DFT results

Q: What does r²SCAN give for interstitial C at the coincidence interface of Al3Sc(111) with N-terminated wurtzite AlN(000-1) (one solute atom per 1.16 nm², matched at 4:13 surface cells, rotated by 13.9°, AlN strained by 3.2% and 3.2%) (remark: not checked against measurements; an idealized interface, with no sites tried inside the AlN; the conductor would break within itself first; the fracture surfaces are metastable)?
A: The free-surface segregation energy from an interstitial site in bulk Al3Sc (negative if bound), solute on the Al3Sc fracture surface is -0.90 eV.